Calculated properties

PBEsol gives CsRb2Au3As2 in R-3m an elastic-constant Debye temperature T$_{D}$ of 125.8 K.
PBEsol predicts that MgS$_{4}$Se$_{2}$Zn$_{5}$ in P3m1 has an elastic-constant Debye temperature T$_{D}$ of 309.6 K.
PBEsol gives Ga$_{2}$RhZn$_{3}$ in Immm an elastic-constant Debye temperature T$_{D}$ of 305.9 K.
SevenNet-l3i5 (machine-learned potential) predicts that Ca$_{2}$GeO$_{10}$PbZr$_{2}$ in P1 has an elastic-constant Debye temperature T$_{D}$ of 408.7 K.
AM05 gives H$_{6}$NiSr in R$\bar{3}$m an elastic-constant Debye temperature T$_{D}$ of 415.2 K.
PBEsol gives barium aluminum niobate in P4/mmm an elastic-constant Debye temperature T$_{D}$ of 587.2 K.
r2SCAN predicts that ordered In$_{2}$CS$_{0.5}$Se$_{0.5}$ in I$\bar{4}$ has an elastic-constant Debye temperature T$_{D}$ of 309.4 K.
r2SCAN gives ordered CaAuAs$_{0.25}$P$_{0.75}$ in Imm2 an elastic-constant Debye temperature T$_{D}$ of 274.1 K.